1. bare molybdenum(110), reaction MoCl5 → MoCl4* + Cl* at a full inhibitor layer of 1,2,4-triazole (bound by triazole → C2H3N3*; 2.6 per nm²), less one molecule per cell,, 1.54 nm² cell, gas at 10 Pa: transition-state theory on r2SCAN+rVV10 (remark: not checked against measurements; an upper limit; with estimated vibrations) log10 of the net rate per site in s⁻¹, ignoring competing reactions (250 °C) 4.1, log10 of the net rate per site in s⁻¹, ignoring competing reactions (400 °C) 4.1, log10 of the net rate per site in s⁻¹, ignoring competing reactions (550 °C) 4.0
2. borophosphosilicate glass with three B and two P to 14 Si (modelled as Si28B6P4O75), reaction P-O + HF → P-F + H-O of one molecule with one P-O bond, lowest found in a search over such bonds: r2SCAN on r2SCAN+rVV10 geometries (remark: the same calculation in r2SCAN+rVV10 missed its lab check on reaction energies; the glass is a bond-switching model) reaction energy (from the free gas and the empty glass, negative if favourable) -0.61 eV
3. pair of neutral Ga and Hf atoms in vacuum, lowest electronic state found, relative to the separate atoms: scalar-relativistic r2SCAN (remark: not checked against measurements) interaction energy (0.8 Å apart) 442.4 eV, interaction energy (0.9 Å apart) 266.8 eV
4. parallel bilayer of BN in Ab Ab stacking, under a vertical pressure of 8 GPa, sites lettered from the bottom, anions in capitals: r2SCAN+rVV10 (remark: not checked against measurements) energy (enthalpy) relative to Ab Bc stacking 95.35 meV per unit cell, interlayer spacing between the facing atomic planes 3.153 Å
5. C2/m β-Ga₂O₃ as a free-standing (010) film of 10 cation layers, indexed on a 12.2 × 3.0 × 5.8 Å cell, with 2 × (O replaced by 2 F) on each face per 69 Å² cell: r2SCAN+rVV10 (remark: not checked against measurements) effective coordination number in cation layer 7 (counted from the face with the higher vacuum level) 4.9, effective coordination number in cation layer 8 (counted from the face with the higher vacuum level) 4.8, effective coordination number in cation layer 9 (counted from the face with the higher vacuum level) 4.9, effective coordination number in cation layer 10 (counted from the face with the higher vacuum level) 4.4
6. EI fragmentation pathway BaI + e⁻ → Ba⁺ + I + 2e⁻ (gas phase): PBE0-D3(BJ)//ωB97X-D3(BJ) (remark: not checked against measurements; the neutral has a lower form) thermochemical threshold energy at 0 K 8.53 eV
7. non-crystalline In–Ga–Zn oxide with [In]:[Ga]:[Zn] = 4:2:3, O atom (bonded to 1 In, 1 Ga and 2 Zn; 2.93 Å from the defect) at an O vacancy (charge +2; the missing O was bonded to 2 In and 1 Ga; nearest metals In at 2.3 Å, In at 2.3 Å, Ga at 2.4 Å, Zn at 2.6 Å and Zn at 3.4 Å): DFT-r2SCAN (remark: not checked against measurements; a learned potential made the glass; without the cell's charged background, about 0.2 eV higher per unit of positive charge; with the core hole its sign may differ) initial-state O 1s binding-energy shift (relative to its element's mean in the defect-free film) 0.33 eV, initial-state O 1s binding-energy shift (relative to the same atom without the defect) 0.10 eV
8. gas-phase insertion Co(tmeda)Cl2 + SiCl2 → Co(SiCl3)(tmeda)Cl, tmeda: tetramethylethylenediamine: ωB97X-D3(BJ) Co-Cl distance (reacting bond in the first reactant) 2.21 Å, Co-Cl Mayer bond order (reacting bond in the first reactant) 0.85, Hirshfeld charge on the Co in the first reactant 0.26 e
9. RuSi (#221), random distribution of interstitial oxygen, 11.8 per 100 lattice sites: DFT-PBEsol (remark: many defects may have changed form on relaxing; a cell changed shape, which a film might not allow) shortest distance from O to the nearest O 2.35 Å, shortest distance from O to the nearest Ru 2.03 Å, shortest distance from O to the nearest Si 1.67 Å, shortest distance from Ru to the nearest Ru 2.67 Å, shortest distance from Ru to the nearest Si 2.25 Å, shortest distance from Si to the nearest Si 2.50 Å
10. IrBi2 (P21/c), r2SCAN structure, axes b < a < c: LAK + Boltzmann transport with a constant mean free path (remark: the same calculation in r2SCAN missed its lab check; without dispersion, so weakly bound layers or chains may lie too far apart; its Fermi surface is small, so slight doping could change this greatly; so anisotropic that a polycrystal's value can lie far from the mean) apparent carrier density from the size of the mean Hall coefficient at 295 K 0.140 ×10²² cm⁻³, Hall mobility at 295 K per nm of mean free path 1.99 cm²/(V s)
11. O vacancy near the amorphous Al₂O₃/amorphous InGaZn₄O₇ interface, 4.1 Å into the amorphous Al2O3 from interface 1, at a site bonded to 3 Al: DFT-r2SCAN (remark: one site in one model; shallow levels aren't counted; the defect moves or rebonds away from this site; a lower structure may be missing) stable charge across the gap of amorphous InGaZn4O7 2 e
12. NiSi₂, close-packed B-type step (triangular microfacet) on the (111) surface, fluorite structure, unreconstructed, terrace ending in a whole Si-Ni-Si layer, one layer high, from the vicinal (553) surface with terraces 14.3 Å wide, second lowest-energy edge termination in PBEsol at midway chemical potentials, whose least coordinated atom is Ni with 4 neighbours, with 1 fewer Si atom per period than the crystal and its terraces would have, for the Ni atom with 6 neighbours within 2.80 Å: DFT-PBEsol outward displacement from the bulk site (normal to the vicinal surface) -0.12 Å, mean change in its bond lengths from the bulk -2.1 %, centre of its occupied d states (relative to the Fermi level) -2.91 eV
13. an isolated pair of neutral Li and Be atoms, lowest electronic state found, head-on collision, by centre-of-mass energy: scalar-relativistic CCSD(T) (remark: not checked against measurements) distance of closest approach (at 1 eV) 1.760 Å, distance of closest approach (at 3 eV) 1.428 Å, distance of closest approach (at 10 eV) 0.964 Å, distance of closest approach (at 30 eV) 0.629 Å, distance of closest approach (at 100 eV) 0.3992 Å, distance of closest approach (at 300 eV) 0.2315 Å
14. a free-standing (010) film of 5 cation layers cut from polar orthorhombic (Pca21) ZrO2, polar axis c, bare: r2SCAN+rVV10 (remark: not checked against measurements; it may have no barrier to the lower form; only metastable) surface stress along the cell's 5.08 Å edge (positive if tensile) 3.15 N/m, surface stress perpendicular to the cell's 5.08 Å edge (positive if tensile) 4.75 N/m, magnitude of the shear surface stress along the cell's 5.08 Å edge 4.68 N/m
15. gas-phase dissociative electron attachment e⁻ + SiCl(OMe)3 → SiCl(OMe)2⁻ + OCH3: r2SCAN-D4//ωB97X-D3(BJ) (remark: not checked against measurements) thermochemical threshold energy at 0 K 3.06 eV
16. hydrogen-terminated 4H-SiC(0001̄) surface, reaction NH3(g) + H* → NH2* + H2(g) (exchange with a surface group; the two bonds swap partners) at a surface C atom, 0.98 nm² cell: r2SCAN+rVV10 zero-point correction to the activation barrier (from the adsorbed state) -0.35 eV, zero-point correction to the transition-state energy (relative to the separated reactants) -0.31 eV, zero-point correction to the adsorption energy before reaction 0.03 eV, zero-point correction to the reaction energy (from the separated reactants to the separated products) -0.20 eV
17. gaseous GaMe2(NMe3), name: dimethyl(trimethylamine)gallium: binary-encounter-Bethe (BEB) theory on Hartree-Fock orbitals with an ωB97M-V threshold (remark: not checked against measurements) total electron-impact ionization cross section at 8 eV 0.688 Å², total electron-impact ionization cross section at 10 eV 1.25 Å², total electron-impact ionization cross section at 12 eV 2.01 Å², total electron-impact ionization cross section at 15 eV 3.49 Å², total electron-impact ionization cross section at 20 eV 7.60 Å², total electron-impact ionization cross section at 30 eV 13.7 Å²
18. gas-phase dissociative electron attachment e⁻ + acac → CH3C(O)CHCO + CH3⁻, parent molecule: the neutral radical of the acetylacetonato ligand: CCSD(T)//ωB97X-D3(BJ) (remark: not checked against measurements) thermochemical threshold energy at 0 K 1.16 eV
19. Rh (Fm-3m), free-standing 0.66 nm thick (111) film, 3 atomic layers: DFT-r2SCAN density of states at the Fermi level 1.48 states/(eV atom)
20. Mo_ads on the Se surface of free-standing monolayer 2H-MoSSe (Janus): dielectric-dependent range-separated hybrid r2SCAN highest stable charge 1 e, lowest stable charge 0.00 e
21. clean (110) surface of tungsten, Ta atom (in C8H24N4Ta; bonded to 4 N, and to 2 W of the surface) of reacted Ta(NMe2)5 (split into C8H24N4Ta (on W) and C2H6N (on W)), coverage 0.88 per nm²: r2SCAN on r2SCAN+rVV10 geometries (remark: other products may be lower) Bader charge of Ta (ground state) 1.77 e, Bader charge of Ta (with the core hole, counting its charge) 1.20 e, adsorbate's gain of Bader electrons with the core hole (which overstates the charge transfer) 1.31
22. freestanding (100)-oriented monoclinic Hf₀.₅Zr₀.₅O₂ (P21/c) thin film with a thickness of 6 cation layers, Hf and Zr in alternate planes, with 1 H2O taken up on each face per 27 Å² cell: HSE06 on r2SCAN+rVV10 geometries (remark: not checked against measurements) energy relative to the bulk monoclinic (P21/c) phase and free H2O at 0 K 208.7 meV per cation
23. gaseous Ru(PhEt)(cod), name: (1,5-cyclooctadiene)(ethylbenzene)ruthenium: binary-encounter-Bethe (BEB) theory on Hartree-Fock orbitals with an ωB97M-V threshold (remark: not checked against measurements; Hartree-Fock's electronic state may differ from DFT's) electron-impact ionization rate coefficient (Maxwellian electrons, kT = 2 eV) 2.1e-15 m³/s, electron-impact ionization rate coefficient (Maxwellian electrons, kT = 3 eV) 1.3e-14 m³/s, electron-impact ionization rate coefficient (Maxwellian electrons, kT = 5 eV) 6.7e-14 m³/s, electron-impact ionization rate coefficient (Maxwellian electrons, kT = 10 eV) 3.2e-13 m³/s
24. monoclinic (P21/c) HfO2 with Sr on 3.12% of the cation sites and compensating vacancies on 1.56% of the O sites, clamped to the polar phase's (001) plane at +3% biaxial strain, in its own lowest orientation, one quasi-random Hf31SrO63 cell: r2SCAN+rVV10 (remark: not checked against measurements) shortest edge of the pseudocubic cell 5.090 Å, middle edge of the pseudocubic cell 5.173 Å, longest edge of the pseudocubic cell 5.401 Å
25. reaction Mo((CH3)3CN)* → Mo(CH3C(CH2)(CH3)N)* + H* on Mo/N-terminated β-Mo2N(001): rev-vdW-DF2 (remark: this method missed its lab check; the program warned about an electronic state) activation barrier from the adsorbed reactant 0.85 eV
26. the transition state of the gas-phase abstraction Al(CH3)2Cl + OH → Al(CH2)(CH3)Cl + H2O, doublet path: ωB97X-D3(BJ) magnitude of the imaginary frequency 1271 cm-1, Al-O distance (additional bond between the two reactants) 1.86 Å, Al-O Mayer bond order (additional bond between the two reactants) 0.71, total Hirshfeld charge on the first reactant's atoms 0.09 e, net spin population on the first reactant's atoms 0.94
27. gaseous TaI3, name: tantalum triiodide: r2SCAN-D4//ωB97X-D3(BJ) (remark: not checked against measurements; a ground state's spin is unsure) vertical ionization energy 6.96 eV, adiabatic ionization energy 6.91 eV, adiabatic electron affinity 1.90 eV
28. gas-phase dissociative electron attachment e⁻ + PMe2Ph → PMe2⁻ + Ph: PBE0-D3(BJ)//ωB97X-D3(BJ) (remark: not checked against measurements) thermochemical threshold energy at 0 K 2.99 eV
29. the gas-phase reaction Hf(tBu)(OMe)3 → HfH(OMe)3 + Me2C=CH2: CCSD(T)//PBE0-D3(BJ) (remark: not checked against measurements) reaction enthalpy at 298 K 91.1 kJ/mol
30. N_O defect in a-In-Ga-Zn-O with a cation ratio of In:Ga:Zn = 1:3:2, at an O site originally bonded to Ga at 1.86 Å, Ga at 1.87 Å, Ga at 2.19 Å, In at 2.30 Å: DD-PBE0 (remark: a learned potential made the glass; not checked against measurements, and a related check on crystals missed; one site in one model) reaction energy of filling the O vacancy (negative if favourable) (from ½N2, charge 0 when empty and -1 when filled, Fermi level at the conduction band minimum) -0.52 eV, reaction energy of filling the O vacancy (negative if favourable) (from ½N2, charge +2 when empty and -1 when filled, Fermi level at the conduction band minimum) -2.08 eV
31. 2,2,6,6-tetramethyl-3,5-heptanedione (enol) adsorbed on bare Cu(111), coverage 0.67 per nm², intact: vdW-DF2 (remark: the same calculation in r2SCAN+rVV10 missed its lab check) adsorption energy (negative if bound) -0.66 eV
32. an isolated pair of neutral K and Nb atoms, lowest electronic state found, spin-unrestricted: scalar-relativistic MP2 (remark: less sure, as one determinant describes the pair poorly; unlike r2SCAN's) net number of unpaired spins (2 Å apart) 4